DFT results

r2SCAN gives N at the Σ9 (111)/(-1-15)[1-10] asymmetric tilt grain boundary in fcc Cu (one solute atom per 1.00 nm²) (remark: not checked against measurements) an E_seg^FS of an interstitial solute from bulk Cu, solute kept at its as-cleaved position (negative = bound) of -0.67 eV.